Interstitial Mg in cubic Sc2O3 (space group Ia-3) was studied in r2SCAN, where its nearest-neighbour distance dNN of Mg (neighbour: O), charge +1 equals 2.04 Å and its nearest-neighbour distance dNN of Mg (neighbour: O), charge 0 equals 2.04 Å.
Within HSE06, a Mg substitutional on Li in ferroelectric lithium metatantalate (space group No. 161) is found to have a nearest-neighbour distance dNN of Mg (neighbour: O), charge +1 of 2.04 Å, an off-center displacement of Mg (charge state +1) of 0.08 Å, a nearest-neighbour distance dNN of Mg (neighbour: O), charge 0 of 2.03 Å and an off-center displacement of Mg (charge state 0) of 0.09 Å.
Within DD-RSH-CAM, a Mg substitutional on Al in YAG (yttrium aluminum garnet) (lattice site of multiplicity 16 and Wyckoff letter a, bonded to 6 O, bond lengths averaging 1.92 Å) is found to have a nearest-neighbour distance dNN of Mg (neighbour: O), charge +1 of 1.93 Å, an off-center displacement of Mg (charge state +1) of 0.25 Å, a nearest-neighbour distance dNN of Mg (neighbour: O), charge -1 of 2.06 Å and an off-center displacement of Mg (charge state -1) of 0.00 Å.
Within HSE06, Mg at an interstitial site in tungstic oxide (space group No. 14) is found to have a nearest-neighbour distance dNN of Mg (neighbour: O), charge +2 of 2.15 Å and a nearest-neighbour distance dNN of Mg (neighbour: O), charge +1 of 2.11 Å.
Interstitial Mg in ZrO2 (space group Pca21) was studied in HSE06 (remark: this charge state isn't settled), where its nearest-neighbour distance dNN of Mg (neighbour: O), charge -2 equals 1.93 Å.
Within HSE06, Mg at an interstitial site in ordered Hf0.5Zr0.5O2 (space group No. 4) (atomically ordered alloy) is found to have a nearest-neighbour distance dNN of Mg (neighbour: O), charge +2 of 1.89 Å, a nearest-neighbour distance dNN of Mg (neighbour: O), charge +1 of 1.90 Å and a nearest-neighbour distance dNN of Mg (neighbour: O), charge 0 of 1.88 Å.
Within HSE06, Mg at an interstitial site in ferroelectric orthorhombic hafnium dioxide is found to have a nearest-neighbour distance dNN of Mg (neighbour: O), charge +2 of 1.88 Å and a nearest-neighbour distance dNN of Mg (neighbour: O), charge 0 of 1.91 Å.
Mg at an interstitial site in cubic strontium titanium oxide was studied in HSE06, where its nearest-neighbour distance dNN of Mg (neighbour: O), charge +2 equals 1.91 Å.